DFT results

hexagonal gallium(III) nitride [P6$_3$mc, no. 186], Ga-site Ni at an a-type TED, Burgers vector 1/3⟨11-20⟩, line along [0001], glide plane (1-100), core structure: 8 ring, one defect per 10.4 Å of line
functional: DFT (r2SCAN)
remark: this method missed its lab check in Si; the clean core has a lower form, which was corrected for
binding energy to the dislocation (positive = attractive) for a mid-gap Fermi level, charge state -1 at the core and 0 in the bulk: 0.94 eV
defect–dislocation interaction energy at defect charge q = 0, with attraction counted as positive: 0.88 eV
defect–dislocation interaction energy at defect charge q = -1, with attraction counted as positive: 1.26 eV

a-In–Ga–Zn–O with cation ratio In:Ga:Zn = 1:1:2, O atom (neighbours Ga at 1.97 Å (which has 4 O), Ga at 1.98 Å (4 O), Zn at 1.99 Å (4 O), In at 2.31 Å (5 O); 1.99 Å from the defect) at an O vacancy (charge +2; the missing O was bonded to 1 Ga and 3 Zn; nearest metals Zn at 1.7 Å, Zn at 2.4 Å, Ga at 2.4 Å, Zn at 3.0 Å and Ga at 3.3 Å)
functional: LAK ΔSCF on r2SCAN geometries
remark: not checked against measurements; a learned potential made the glass; includes a lasting rearrangement of the glass; without the cell's charged background, about 0.2 eV higher per unit of positive charge
core-electron binding energy shift ΔCEBE of O 1s from the O mean in the defect-free film: 0.50 eV

a-In–Ga–Zn–O with cation ratio In:Ga:Zn = 5:1:6, O atom (bonded to 1 Ga and 2 Zn; 3.32 Å from the defect) at interstitial H (charge +1; as a hydroxyl; nearest metals Zn at 2.4 Å, Ga at 2.5 Å, In at 2.7 Å, In at 2.7 Å and In at 3.0 Å)
functional: LAK on r2SCAN geometries
remark: such values missed their lab check; a learned potential made the glass; includes a lasting rearrangement of the glass
¹⁷O NMR quadrupolar coupling parameter C_Q: 4.41 MHz

a-In–Ga–Zn–O with cation ratio In:Ga:Zn = 4:1:1, O atom (bonded to 4 In at 2.07 to 2.37 Å), undefected host, quenched structure no. 7
functional: LAK on r2SCAN geometries
remark: such values missed their lab check; a learned potential made the glass
¹⁷O NMR quadrupolar coupling parameter C_Q: 2.76 MHz

bare anatase TiO2(101), Cl atom (bonded to H, and to Ti of the surface; donating an H bond to O) of intact adsorbed HCl, coverage 0.86 per nm²
functional: HSE06 ΔSCF on r2SCAN+rVV10 geometries
remark: its lab check passed, but had no case like this
E$_B$(Cl 2p3/2) (adsorbate-free surface E$_{vac}$ = 0, calibrated to one experimental line): 205.69 eV

α-cristobalite SiO$_2$(101) surface with 4.9 single silanol groups per nm², band of the Si-O stretch of O bonded to Hf and Si (mixed with the Hf-O stretch of O bonded to Hf and Si; one mode per cell) at the reacting site before the step Hf-O-H* + AlMe3 → Hf-O-AlMe2* + CH4 (earlier: HfCl4 binds at O-H and loses Cl as HCl, then H2O replaces the grafted group's Cl with OH, releasing HCl (three times)), 1.6 nm² surface cell
functional: DFT-PBEsol
remark: such values missed their lab check in r2SCAN+rVV10
harmonic vibrational wavenumber ν̃: 1036 cm-1

amorphous In-Ga oxide (In:Ga = 3:1), Ga atom (neighbours O at 1.90, 1.98, 1.99, 2.03, 2.05 and 2.11 Å; nearest metal In at 3.04 Å; 2.22 Å from the defect) at interstitial H (charge +1; as a hydroxyl; nearest metals Ga at 2.2 Å, In at 2.6 Å, In at 3.0 Å, Ga at 3.1 Å and In at 3.2 Å)
functional: HSE06 ΔSCF on r2SCAN geometries
remark: not checked against measurements; a learned potential made the glass; without the cell's charged background, about 0.2 eV higher per unit of positive charge
core-electron binding energy shift ΔCEBE of Ga 2p from the Ga mean in the defect-free film: 0.07 eV

polar orthorhombic (Pca21) ZrO$_2$ with Si on 3.12% of the cation sites and Ti on 3.12% of the cation sites, cell and ions relaxed to zero stress, single Zr$_{30}$SiTiO$_{64}$ SQS cell
functional: r2SCAN+rVV10
remark: the polar phase is strongly distorted
mass density: 5.873 g/cm³
effective polar-mode frequency: 223 cm-1

Ge-Ge bond oxidation of GeH(SiH$_3$)$_2$-GeH$_3$ (SiGe cluster model) by peracetic acid in aqueous solution, one-step oxidation, [etchant] = 1 M, 3 extra explicit H2O
functional: ωB97M-V/SMD//B3LYP-D4
remark: this method missed its lab check; the change with temperature is unreliable; B3LYP-D4 and ωB97M-V disagree, so the saddle may be misplaced; probably too high, as this functional overestimates saddles with a long O-O bond; ωB97M-V's barriers for Ge and SiGe are far above those from measured etch rates
log10 of the pseudo-first-order Eyring rate constant per bond in s⁻¹ at 80 °C and 1 mol/L etchant: -10.8

reaction Cu(acac)* → Cu* + acac* on Al/Cu-terminated η2-CuAl(001) (axes b < c < a), acac: acetylacetonate
functional: rev-vdW-DF2
remark: this method missed its lab check
activation energy from the adsorbed reactant: 0.61 eV

a-In–Ga–Zn–O with cation ratio In:Ga:Zn = 10:1:1, In atom (bonded to 6 O; 3.91 Å from the defect) at an O vacancy with one H 2.5 Å away (charge -1; as H on metal; the missing O was bonded to 2 In and 1 Ga; the metals nearest to the vacant site are In at 1.4 Å, Ga at 1.6 Å, In at 2.2 Å, In at 3.2 Å and In at 3.5 Å)
functional: DFT (r2SCAN)
remark: such values missed their lab check, which had only other elements; a learned potential made the glass; metals trap two of the electrons, and in HSE06 such forms are almost never as stable as charge +1; the sign means little, as η is near 1
quadrupole coupling constant C_Q of ¹¹⁵In: -142 MHz
quadrupole asymmetry parameter η: 0.96

rutile stannic oxide [P4$_2$/mnm, no. 136], defect pair of an In atom occupying a Sn lattice site and interstitial H, charge +1, spin 1/2, about C1 symmetry, nucleus: In with 6 O at 2.06 to 2.31 Å, part of the defect, 2.3 Å from the atom with the most spin
functional: PBEsol on HSE06 geometries
remark: the isotropic part lacks core polarization
A$_{iso}$(¹¹⁵In): -54.1 MHz
axial component of the ¹¹⁵In hyperfine tensor, (A∥ − a$_{iso}$)/2: -1.19 MHz

anatase cell of 16 TiO$_2$ units in which neodymium replaces 1 of the titanium atoms and fluorine replaces 1 of the oxygen atoms, relaxed to zero stress, lowest-energy configuration sampled, SG P1, axes as in ideal anatase, a ≤ b
functional: DFT (LDA)
remark: not checked against measurements; the cell is polar, so this may be a frozen ferroelectric's response; includes local shifts around the defects
ionic contribution to the polarization based on formal charges: 3.2 μC/cm²

hexagonal La2O3 [P-3m1], N on O's site next to Si on La's site, charge -1, spin 1/2, on the O site with 4 La at a mean 2.39 Å, about C1 symmetry, nucleus: La with 7 O at 2.32 to 2.74 Å, 6.71 Å from the atom with the most spin
functional: PBEsol on HSE06 geometries
remark: this charge is never the stable one; the cell is far too small for this state
Voronoi spin population of the atom: 0.008 electrons

fluorinated m-HfO$_2$($\bar{1}$11) at a coverage of 18.3 F atoms nm⁻², Cl atom (in a molecule with no bond to the surface; bonded to 2 F) of intact adsorbed ClF3, areal coverage of 0.76 per square nanometer
functional: HSE06 ΔSCF on r2SCAN+rVV10 geometries
remark: not checked against measurements; the surface is metastable, as it has a lower form; partly dissociated, with a bond stretched by over 18%; a bond of the surface opens; less sure, as electrons probably drifted into a level that the hole pulls down; a charge-transfer final state, so the main line may lie higher; functionals disagree widely
E$_B$(Cl 2p3/2) − E$_B$(Cl 2p3/2 of Cl bonded to 3 F in gas-phase ClF$_3$): -0.02 eV

gas-phase insertion reaction of SiCl₂ with WBr₅ giving W(SiBrCl₂)Br₄
functional: ωB97X-D3(BJ)
internuclear separation of the reacting W–Br bond in the first reactant: 2.39 Å
MBO of the reacting W–Br bond in reactant 1: 1.20
W partial charge in the first reactant (Hirshfeld scheme): 0.39 e